Simulation summary

We ran DD-PBE0 on HSE06 geometries on the La–Cu complex (La<sub>Hf</sub>–Cu<sub>i</sub>) in monoclinic hafnium oxide (space group P2<sub>1</sub>/c, monoclinic) (charge +1, spin 1/2, about C1 symmetry, nucleus: Hf with 7 O at 2.05 to 2.23 Å and 1 Cu at 2.56 Å, 2.56 Å from the atom with the most spin) and found that its spin density integrated over the atom's Voronoi cell is -0.006 electrons.
When a Si atom (in C7H18NSi, which has no bond to the surface; bonded to N and 3 C) of reacted trimethyl(pyrrolidino)silane (turned into C7H18NSi (with H from the slab, with no bond to the surface)) on hydroxylated anatase TiO<sub>2</sub>(001) slab with 4.7 terminally bound OH per nm² of surface (θ = 0.78 nm⁻²) is calculated with HSE06 ΔSCF on r2SCAN+rVV10 geometries (remark: its lab check passed, but had no case like this; the real surface's full reconstruction is left out; other products may be lower), the Si 2p3/2 BE (vs. E<sub>vac</sub> of the adsorbate-free surface, one-point calibration to experiment) is 107.37 eV.
We ran ωB97M-V/SMD//B3LYP-D4 on the second intermediate in the aqueous cleavage of the Si-Si bond of SiH(OH)-Si on an edge of a ten-atom cage cut from silicon and capped with H, as on a (100) face (a cluster model of silicon) by F⁻ with NH4⁺ (3 further explicit waters, etchant at 1 mol/L, its parts already together, associative path; at this point: with the bond broken and a new group on the center) and found that its IAO net charge q(Si) of the central atom is 1.29 e, its partial charge on the leaving silicon from intrinsic atomic orbital analysis is -0.38 e and its WBI of the newly formed Si–F bond is 0.60.
We ran DD-PBE0 on HSE06 geometries on a S atom occupying an O lattice site (SO) in rutile tin dioxide (charge +1, spin 1/2, about C2v symmetry, nucleus: S with 3 Sn at 2.36 to 2.40 Å, part of the defect and with the most spin) (remark: this charge is never the stable one; the isotropic part lacks core polarization) and found that its isotropic component of the sulfur-33 hyperfine interaction is 29.3 MHz and its ³³S anisotropic hf interaction constant b (A<sub>parallel</sub> = a<sub>iso</sub> + 2b) is 78.8 MHz.
We ran RPBE//rev-vdW-DF2 on the splitting of surface-bound SiH<sub>2</sub>I<sub>2</sub> into surface-bound SiHI<sub>2</sub> and H on the Co/Si-terminated (100) face of CoSi already carrying 20.5 adsorbed cobalt atoms per square nanometer (1.17 nm² of surface per periodic cell) (remark: not checked against measurements; an adsorbed state may be short-lived; it may split as it lands) and found that its reaction energy with each species adsorbed separately is -1.69 eV.
We ran r2SCAN+rVV10 on a gain peak (mostly the O-H stretch of weakly hydrogen-bonded OH bonded to three Zn) in the infrared difference spectrum (after less before, reacting groups only, field normal to the surface, 20 cm-1 line width) of the step O-H* + SiMe3(NMe2) → O-SiMe3* + HNMe2 on hydroxylated (0001) face of wurtzite-phase ZnO with bridging OH at an areal density of 5.6 nm⁻² (cell covering 1.1 square nanometres) (remark: such values missed their lab check in r2SCAN+rVV10; the slab has an unscreened polarization field; the product may have lower forms) and found that its harmonic vibrational wavenumber ν̃ is 3810 cm^-1.
We ran r2SCAN on a Zn atom (with a share of the trapped electrons; neighbours O at 1.87, 1.94 and 2.05 Å; nearest metal In at 2.71 Å; 2.23 Å from the defect) at an O vacancy (charge 0; the missing O was bonded to 1 In and 3 Zn; nearest metals In at 1.5 Å, Zn at 1.9 Å, Zn at 2.2 Å, Zn at 2.9 Å and Zn at 3.3 Å) in amorphous In-Zn mixed oxide with a molar In-to-Zn ratio of 1:1 (remark: such values missed their lab check; a learned potential made the glass) and found that its ⁶⁷Zn quadrupole coupling constant (C_Q) is -29.9 MHz and its quadrupolar asymmetry parameter η<sub>Q</sub> is 0.57.
When the N–O complex (NO–ON) in sinoite (disilicon dinitride oxide) (spin-1/2 center with charge +1 and roughly C1 symmetry) is calculated with DD-PBE0 on HSE06 geometries, the spin population summed over all N atoms is 0.99 electrons, the spin population summed over all O atoms is 0.01 electrons and the spin population summed over all Si atoms is 0.01 electrons.